{"compound": "chlorine interstitial at the NiSi(100)/Si(111) interface", "system": "1.3×10¹⁴ atoms/cm²", "method": "HSE06", "remark": "another sort of site lies lower; a lone dopant may differ; an idealized interface; the same calculation in r2SCAN failed its lab check", "ΔφBn, doped minus clean interface [eV]": 0.16}